{"formula": "Nb₂CN (100)", "sg": "Imm2, No. 44", "case": "6.0 Å thick film", "xc": "DFT (r2SCAN)", "average nearest-neighbor distance [angstrom]": 2.107, "distance between the top and bottom atomic planes of the slab [angstrom]": 4.263, "minimum atomic pair distance r_min [angstrom]": 2.015}
{"formula": "Ca₃SSe₂ (112̄0)", "sg": "P6̄m2, No. 187", "case": "10.2 Å thick film", "xc": "DFT-PBE", "average nearest-neighbor distance [angstrom]": 2.819, "distance between the top and bottom atomic planes of the slab [angstrom]": 8.289, "minimum atomic pair distance r_min [angstrom]": 2.700}
{"formula": "CuCrS₂ (112̄0)", "sg": "R3m, No. 160", "case": "6.9 Å thick film", "xc": "DFT-PBEsol", "average nearest-neighbor distance [angstrom]": 2.226, "distance between the top and bottom atomic planes of the slab [angstrom]": 5.467, "minimum atomic pair distance r_min [angstrom]": 2.171}
{"formula": "ordered GeS₀.₅Te₀.₅ (010)", "sg": "Cm, No. 8", "case": "9.9 Å thick film", "xc": "DFT-PBEsol", "average nearest-neighbor distance [angstrom]": 2.511, "distance between the top and bottom atomic planes of the slab [angstrom]": 8.138, "minimum atomic pair distance r_min [angstrom]": 2.284}